compound; space group; functional; result
Sc₄BiS₂; Cmcm; r2SCAN meta-GGA; resistivity × MFP, worst axis 51.8 ×10⁻¹⁶ Ω m²
Ti4Si2CN; P-3m1; r2SCAN meta-GGA; "shortest Ti–C distance 2.10 Å; shortest Ti–N distance 2.10 Å; shortest Ti–Si distance 2.66 Å"
BaCuAl₆; P4/mmm; r2SCAN meta-GGA; "shear modulus μ 46.0 GPa; modulus of elasticity in tension 112 GPa; Poisson's ratio σ 0.22; crystallographic density Dx 3.70 g/cm3; hydrostatic bulk modulus 65.7 GPa; A^U 0.11"
bismuth pyrotitanate; C2/m; r2SCAN meta-GGA; "O 2p PDOS per atom integrated over occupied states 4.9; band center ε_2p − E_VBM of occupied O states -2.67 eV"
SrEu2AsCl3; P4/mmm; r2SCAN+rVV10; cell volume per atom 30.4 A^3/atom
Th₂Zn₂In; Cmmm; r2SCAN meta-GGA; N(EF) 0.65 per eV per atom
RbK₂NpCl₆; P2₁/c; r2SCAN+U; Np atomic magnetic moment μ(Np) 3.70 Bohr magnetons
AuGeF6; P-1; r2SCAN+rVV10; "shortest Ge–F distance 1.75 Å; shortest Au–F distance 2.12 Å"
Hf₆NiSb₂; P6̄2m; r2SCAN meta-GGA; E_form -0.55 eV per atom
YPuCl₆; C2; r2SCAN+rVV10; cell volume per atom 30.8 A^3/atom
rock salt scandium monoselenide; -; r2SCAN meta-GGA; "L* 73; color coordinate a* 6; CIE 1976 b* coordinate 70; colour coordinate C* (CIELAB) 70"
Ti₂NbSe₆; C2/m; r2SCAN+rVV10; "plasma energy ħω_p 2.93 eV; root-mean-square Fermi velocity 4.39 ×10⁵ m/s; product of resistivity and mean free path 26.1 ×10⁻¹⁶ Ω m²; minimum plasma energy ħω_p 0.98 eV; largest principal plasma frequency 3.57 eV; figure of merit ρλ along the optimal transport axis 17.8 ×10⁻¹⁶ Ω m²"
Mg₂Rh₃In; Cmmm; r2SCAN meta-GGA; E_form -0.55 eV per atom
Ag₂PbCdCl₆; R3̄; r2SCAN+rVV10 shifted to the HSE06 gap; "n(0) 1.95; ion-clamped dielectric constant 3.80; real part of the complex refractive index at 589 nm 2.00; long-wavelength Δn 0.018; optical birefringence at 589 nm 0.021; Abbe value 25"
KBa₂Al₂F₁₁; I4/mmm; r2SCAN meta-GGA; "average K Bader charge 0.94 e; average Ba Bader charge 1.74 e; average Al Bader charge 2.63 e; average F Bader charge -0.88 e"
Sc₄RuCu₃; P4/mmm; r2SCAN meta-GGA; "Sc 3d partial density of states at the Fermi level per eV per Sc atom 0.70; Ru 4d partial density of states at the Fermi level per eV per Ru atom 0.28; Cu 3d partial density of states at the Fermi level per eV per Cu atom 0.12"